DFT results

Bi<sub>2</sub>Rb<sub>3</sub>Cl<sub>9</sub> (P321) was studied in r²SCAN+rVV10, where its formation energy equals -1.72 eV per atom. Within DFT (r2SCAN), Al<sub>8</sub>Fe<sub>4</sub>Ho (I4/mmm) is found to have a states at the Fermi level of 0.47 per eV per atom. Pd<sub>2</sub>MgSrSi<sub>2</sub> (P-3m1) was studied in DFT (r2SCAN), where its bulk modulus equals 82 GPa. Within DFT (r2SCAN), Sr2Ag2Ga (C2/m) is found to have a reflectance (450 nm) of 59 %, a reflectance (550 nm) of 60 %, a reflectance (633 nm) of 60 % and a reflectance (650 nm) of 60 %. Within r²SCAN+rVV10, RhAc<sub>2</sub>Cl (R-3m) is found to have an electrons per atom (filled shells, Ac 6d) of 1.9, a band centre from the Fermi level (filled shells, Ac 6d) of -2.41 eV, an electrons per atom (filled shells, Ac 5f) of 0.3, a band centre from the Fermi level (filled shells, Ac 5f) of -2.79 eV, an electrons per atom (filled shells, Rh 4d) of 8.3 and a band centre from the Fermi level (filled shells, Rh 4d) of -2.71 eV. Within DFT (r2SCAN), VBeNaS<sub>3</sub> (Cmcm) is found to have a mean electron effective mass of 2.20 electron masses. Within DFT (r2SCAN), GaHf<sub>4</sub>P (P4/mcc) is found to have a states at the Fermi level per eV per atom of its element (Hf 5d) of 0.42, a states at the Fermi level per eV per atom of its element (Ga 4s) of 0.012, a states at the Fermi level per eV per atom of its element (Ga 4p) of 0.18 and a states at the Fermi level per eV per atom of its element (P 3p) of 0.076. Within DFT (r2SCAN), Au<sub>2</sub>Ag<sub>3</sub>Pd (P6/mmm) is found to have an absorption of a small sphere in water (400 to 700 nm) of 26 μm²/μm³ and an absorption of a small sphere in water (700 to 1350 nm) of 4.7 μm²/μm³.